First-principles data

trigonal Ga$_2$AlN$_2$As [P3m1, #156], neutral vacancy on the As sublattice, 24-atom cell, chemical potentials of the pure elements
functional: PET-OMat-S (machine-learned potential)
formation energy: -0.65 eV

tetragonal LaAlGe [I4$_1$md, #109], neutral vacancy on the Ge sublattice, 30-atom cell, chemical potentials of the pure elements
functional: PBE
formation energy: 2.05 eV